DFT results

With SG4, we obtain for a (001) slab of LaNiCu₂ (P1̄) (t_film = 6.0 Å) a density of states within about 0.2 eV of the Fermi level of 0.879 states/eV per atom.

Calculations on a (100) slab of Ni₂HfGe₂ (I4/mmm) (t_film = 5.7 Å) with HISS (remark: doubtful) yield a density of states within about 0.2 eV of the Fermi level of 0.427 states/eV per atom.

Calculations on a (110) slab of La₂Fe₂P₂N (C2/m) (t_film = 6.9 Å) with r2SCAN yield a density of states within about 0.2 eV of the Fermi level of 0.631 states/eV per atom.

With r2SCAN, we obtain for a (110) slab of Nb₄WMo₅ (P4/mmm) (t_film = 9.0 Å) (remark: doubtful) a density of states within about 0.2 eV of the Fermi level of 0.709 states/eV per atom.